Calculated properties

POF in P21 by GLLB-SC -> harmonic average of the effective mass of holes over crystal directions 1.371 m_e
TaNbSi3C5 in P3m1, +2% uniaxial strain along [1-100] by MS2 -> calculated VBM–CBM gap 0.0 eV
lutetium(III) selenide in R3̄m by r2SCAN+D3(BJ) -> photon energy at which the absorption coefficient reaches 10 μm⁻¹ 2.947 eV, reflectance R at λ = 589 nm 22.86 %, 589 nm refractive index 2.832, optical constant k at λ = 589 nm 0.000, 193 nm refractive index 2.086, optical constant k at λ = 193 nm 1.747
Ti4W5 in P-3m1, +2% biaxial strain in the (10-10) plane by r2SCAN+SOC -> calculated VBM–CBM gap 0.0 eV